PBEsol on HSE06 geometries predicts that Na on Al's site in α-Al2O3 [R-3c] (charge -1, spin 1/2, about C1 symmetry, nucleus: Al with 6 O at 1.84 to 2.01 Å, 1.87 Å from the atom with the most spin) has a ²⁷Al quadrupolar coupling constant of -2.15 MHz and a N↑ − N↓ in the atom's Voronoi cell of -0.003 electrons.
transition-state theory on r2SCAN+rVV10 predicts that H/Ag(110) (single adatom) (remark: this method missed its lab check on barriers) has a hop frequency per pathway in the easiest direction at 25 °C of 1e+11 s⁻¹ and a hop frequency per pathway in the easiest direction at 100 °C of 2.7e+11 s⁻¹.
r2SCAN+rVV10 predicts that the etch step (*Ge)GeF3 + *Ge-F → *Ge + *Ge + GeF4(g) (GeF4 leaving, with a neighbour's F; once the site has reacted with 2 F2) on Si0.5Ge0.5(100)-(2×1), with one F on each dimer atom (1.22 nm² cell) (remark: one random arrangement of the alloy) has a ZPE(separated products) − ZPE(reactants) of -0.03 eV.
PBEsol (partly with r2SCAN force constants) + T-matrix and Boltzmann transport predicts that K(Si) in β-silicon nitride (charge -3, K relaxed off the site, like an interstitial beside a vacancy, no free-carrier scattering, averaged over directions) (remark: the same calculation in r2SCAN missed its lab check on dopants that give free carriers; the defect's scattering is probably a little low; rough, as it's largely extrapolated to long waves; this method makes the pure crystal's conductivity far too high; rough, as a distortion around the defect is nearly unstable) has a 300 K lattice thermal conductivity at a defect density of 1E21 cm-3 of 22.7 W/mK.